Within HSE, KClF6 (space group R-3m) (remark: doubtful) is found to have a direction-averaged hole mass m_h (harmonic mean) of 4.572 mₑ.

ordered MgHf0.5Zr0.5N2 (space group P2/m, #10) was studied in rev-vdW-DF2, where its direction-averaged hole mass m_h (harmonic mean) equals 0.489 mₑ.

Cd2Pb4I11Br (space group Pm) was studied in vdW-DF-C09, where its direction-averaged hole mass m_h (harmonic mean) equals 0.769 mₑ.

Within TPSS, Li14P2N6O3 (space group P-3) (+1.2% biaxial strain in the (0001) plane) is found to have a direction-averaged hole mass m_h (harmonic mean) of 2.486 mₑ.

Ba2Sr4N3H3 (space group C2/m, #12) was studied in r²SCAN (remark: doubtful), where its direction-averaged hole mass m_h (harmonic mean) equals 1.903 mₑ.

MgRh2S4 (magnesium rhodium sulfide) (space group Fd-3m, #227) was studied in DFT-LDA, where its direction-averaged hole mass m_h (harmonic mean) equals 1.484 mₑ.

C10H8Cl2CuI2N2 (space group P-1, #2) (uniaxial strain ∥ [100]: +1.5%, transverse dimensions constant) was studied in r²SCAN+D3(BJ), where its direction-averaged hole mass m_h (harmonic mean) equals 1.964 mₑ, its largest local magnetic moment (spin contribution) equals 0.593 μB, its energy difference ΔE with respect to the unstrained lattice equals 0.189 meV atom⁻¹ and its uniaxial stress (tension positive) equals 0.239 GPa.

Within LAK, NaSbTe2 (space group P1, #1) (58% unlike-species pairs, P1 ordering) is found to have a direction-averaged hole mass m_h (harmonic mean) of 0.896 mₑ.

Within rev-vdW-DF2, GeP2O6F2 (space group P-3, #147) (remark: doubtful) is found to have a direction-averaged hole mass m_h (harmonic mean) of 3.390 mₑ.

α-CaF2 (uniaxial strain ∥ [111]: +1%, transverse dimensions constant) was studied in r²SCAN, where its direction-averaged hole mass m_h (harmonic mean) equals 2.009 mₑ, its energy difference ΔE with respect to the unstrained lattice equals 0.559 meV atom⁻¹ and its uniaxial stress (tension positive) equals 1.319 GPa.

Within r²SCAN, Pb2ScBiO6 (lead scandium bismuth oxide) (space group R-3, #148) (uniaxially strained by +1.5% along [0001]) (remark: doubtful) is found to have a direction-averaged hole mass m_h (harmonic mean) of 1.615 mₑ.

Within r²SCAN, In2GaBNP3 (space group P1, #1) ((010) in-plane biaxial strain of -2%) is found to have a direction-averaged hole mass m_h (harmonic mean) of 0.183 mₑ, an energy difference ΔE with respect to the unstrained lattice of 9.468 meV atom⁻¹ and a half-trace of the in-plane stress tensor (compression negative) of -4.308 GPa.

Within SCAN+rVV10, ordered Ba0.8Ca0.2O (space group I4/m, #87) is found to have a direction-averaged hole mass m_h (harmonic mean) of 0.957 mₑ.

Within GGA-PBEsol, BaPbTeO6 (space group P312, #149) (remark: doubtful) is found to have a direction-averaged hole mass m_h (harmonic mean) of 4.939 mₑ.

Within vdW-DF3-opt2, SrYF5 (strontium yttrium fluoride) (space group P4/mmm, #123) (remark: doubtful) is found to have a direction-averaged hole mass m_h (harmonic mean) of 3.365 mₑ.

Mg2Zn3S2Se3 (space group Imm2) (-1% biaxial strain in the (010) plane) was studied in vdW-DF2, where its direction-averaged hole mass m_h (harmonic mean) equals 0.486 mₑ.

Within r²SCAN+D3(BJ), CH3Cl (space group P21/c, #14) (P = 2 GPa) (remark: doubtful) is found to have a direction-averaged hole mass m_h (harmonic mean) of 2.311 mₑ.

Within HSE, NaLiWO4 (space group I-4) (on the lattice of NaLiCrO4) (remark: doubtful) is found to have a direction-averaged hole mass m_h (harmonic mean) of 5.464 mₑ.

CdBH5 (space group C2/c, #15) (at the lattice parameters of ZnBH5) was studied in GGA-PBEsol, where its direction-averaged hole mass m_h (harmonic mean) equals 0.648 mₑ.

CuFeBr2I2 (space group P1, #1) ((001) in-plane biaxial strain of -1%) was studied in HSE, where its direction-averaged hole mass m_h (harmonic mean) equals 2.118 mₑ, its largest local magnetic moment (spin contribution) equals 3.929 μB, its energy difference ΔE with respect to the unstrained lattice equals 0.127 meV atom⁻¹ and its half-trace of the in-plane stress tensor (compression negative) equals -0.057 GPa.

C20H17ClN2O4 (space group P1, #1) (P = 8 GPa) was studied in optB88-vdW, where its direction-averaged hole mass m_h (harmonic mean) equals 2.208 mₑ.

Li2BaNb2O7 (lithium barium niobium oxide) (space group I4/mmm, #139) was studied in SCAN, where its direction-averaged hole mass m_h (harmonic mean) equals 1.593 mₑ.

C6H22F4N2Sn (space group P-1) was studied in r²SCAN (remark: doubtful), where its direction-averaged hole mass m_h (harmonic mean) equals 6.119 mₑ.

Within r²SCAN, Ca2Ta2O7 (space group Fd-3m) (+0.8% uniaxial strain along [111]) is found to have a direction-averaged hole mass m_h (harmonic mean) of 1.708 mₑ, an energy difference ΔE with respect to the unstrained lattice of 0.651 meV atom⁻¹ and a uniaxial stress (tension positive) of 2.269 GPa.